Calculated properties

Crystal	Symmetry	Case	Theory	Remark	Result
B4 N2 Sc1 Ti3	R-3m	-	DFT-PBE	-	bulk modulus 246 GPa
I1 Pb2 Pt1	R-3m	-	DFT-r2SCAN	-	net magnetization 0.00 μ_B/atom
Cr5O8	P-1	-	DFT-r2SCAN	-	calculated minimum direct energy gap 0.38 eV
Cs1 O3 Ta1	C2/m	-	DFT-PBE	-	formation energy from the elements -2.60 eV/atom
Mg2MnPCl3	P3m1	-	r²SCAN+rVV10	-	formation energy from the elements -1.62 eV/atom
Bi2BrCl5	P1	-	DFT-PBE	-	average volume per atom 41.5 Å3/atom
Ag1 C2 K1	P4/mmm	-	r²SCAN+rVV10	-	net magnetization 0.00 μ_B/atom
Ho1 O6 Os1 Sr2	I4/m	-	DFT-r2SCAN	4f levels left out	calculated electronic band gap 0.92 eV
α-Ge	-	-	DFT-PBE	-	net magnetization 0.00 μ_B/atom
BC8 Sn	-	-	DFT-r2SCAN	-	net magnetization 0.00 μ_B/atom
B1 H4 O4 Rb1	I-4	-	r²SCAN+rVV10	-	average volume per atom 10.0 Å3/atom
F4 La1 Tl1	I4<sub>1</sub>/amd	-	r²SCAN+rVV10	-	modulus of rigidity 19 GPa; elastic modulus (E) 52 GPa
Cs1 Fe1 Mg1 P2	P2<sub>1</sub>/c	-	r²SCAN+rVV10	-	average volume per atom 24.8 Å3/atom
Ga1 Mo1 Ti1	P6<sub>3</sub>/mmc	ISPIN = 1	DFT-r2SCAN	-	ρ<sub>calc</sub> 7.76 g/cm^3; cohesion energy 4.77 eV/atom; density of states at the Fermi level 0.53 per eV per atom
Cl3 K1 Mg1	P4/mbm	-	DFT-r2SCAN	-	formation energy from the elements -2.21 eV/atom
Ir1 K2 O6 Zr1	Fm-3m	-	DFT-r2SCAN	-	min(E<sub>non</sub>-FM) − E<sub>FM</sub> -144 meV per magnetic atom
Cu2 Si1 Te3	Cc	-	DFT-PBE	-	formation energy from the elements -0.07 eV/atom
H1 La1 O2	Pca2<sub>1</sub>	-	DFT-HSE06	-	net magnetization 0.00 μ_B/atom
As1 Cs1 F6	P3m1	atoms: as cut	DD-RSH-CAM	-	calculated E<sub>g</sub> (DD-RSH-CAM) 14.32 eV
As8 P8 Te4	P-1	ISPIN = 1	DFT-r2SCAN	-	calculated electronic band gap 1.12 eV
Cs4 F13 Sc3	P4/mmm	-	DFT-r2SCAN	-	formation energy from the elements -3.77 eV/atom
Hg1 K6 S4	P6<sub>3</sub>mc	-	HSEsol	-	calculated minimum direct energy gap 2.66 eV; calculated electronic band gap E<sub>g</sub> with SOC included 2.64 eV; ρ<sub>calc</sub> 2.90 g/cm^3; energy above the convex hull of competing phases -29 meV atom⁻¹
Cr1 Fe1 Mg1 O4	Imma	-	r²SCAN+U	-	formation energy from the elements -2.35 eV/atom
C1 Cr1 Mn2	Pnma	-	DFT-PBE	-	net magnetization 0.00 μ_B/atom